Simulation summary

## C₁₈H₁₄O₂Te₂ (P1̄)
sX-LDA results
calculated smallest direct gap: 0.979 eV